Calculated properties

The band of the Hf-O stretch of OH bonded to Hf (the lower in wavenumber of 2 such; one mode per cell) at the reacting site after the step O-HfCl2(OH)* + H2O → O-HfCl(OH)2* + HCl (earlier: HfCl4 binds at O-H and loses Cl as HCl, then H2O replaces the grafted group's Cl with OH, releasing HCl) on α-cristobalite SiO₂(101) with a single-silanol density of 4.9 nm⁻² (cell area 1.6 nm²) was studied in rev-vdW-DF2 (remark: the product may have lower forms), where its avg. bond length (stretching bonds) equals 2.016 angstrom.

Within rev-vdW-DF2, the band of the antisymmetric N-C stretch of CH3 bonded to N (mixed with the rock of CH3 bonded to N; one mode per cell) at the reacting site after the step SiMe3(NMe2) → SiMe3* + NMe2* on clean β-Si₃N₄(0001) surface (cell area 1.5 nm²) (remark: the product may have lower forms) is found to have an avg. bond length (stretching bonds) of 1.458 angstrom.